monoclinic CaV2O6 (space group C2/m) / r2SCAN / mean separation ⟨d⟩ between vanadium and its 5 closest neighbors 1.821 angstrom
monoclinic HfZrCoSi2 (space group C2/m), (0 1 0)-oriented surface, 7.7 Å thick / HSE06 / mean density of states in a window of roughly ±0.2 eV centred on EF 0.514 states/eV per atom
hexagonal Ca5Ir3O12 (space group P-62m) / PBEsol / mean density of states in a window of roughly ±0.4 eV centred on EF 0.517 states/eV per atom / Hill-averaged shear modulus GH 69.21 GPa / isotropic Young's modulus in the Voigt–Reuss–Hill (VRH) scheme 177.0 GPa / elastic tensor component C11 204.5 GPa / elastic tensor component C12 86.65 GPa / elastic tensor component C13 68.41 GPa
monoclinic CsHgBrI2 (space group P2_1/m), (1 0 0)-oriented surface, 7.8 Å thick / HSE06 / surface energy per unit area 0.0 J/m2